Simulation summary

At the DFT (r2SCAN) level, cubic NP<sub>3</sub>Sc<sub>4</sub> (Pm-3m) (remark: doubtful: the cell and its end members may not have kept one structure) shows an energy of mixing ΔE<sub>mix</sub> (reference states: ScN and ScP, both in space group Fm-3m) of 285.3 meV atom⁻¹.

According to Stillinger-Weber (force field), Cd2Zn4S5Se (R3m) has a B<sub>0</sub> of 80 GPa.

According to DFT (PBEsol), tetragonal BeCd<sub>2</sub>Se<sub>4</sub>Zn (P-42m) has a m<sub>h</sub>* (harmonic average over directions) of 0.262 m0, a G<sub>H</sub> of 23.76 GPa, a Hill-averaged Young's modulus of 63.05 GPa, a highest Gamma-point phonon wavenumber of the calculated cell of 437.6 cm-1, a Poisson's ratio (Hill) of 0.327 and a longitudinal wave speed c<sub>L</sub> in a polycrystal of 4.121 km/s.

At the DFT (r2SCAN) level, tetragonal CGe<sub>2</sub>Si<sub>3</sub> (I-4m2) shows a min. optical phonon freq. at Γ (imag. as negative) of 100.8 cm-1.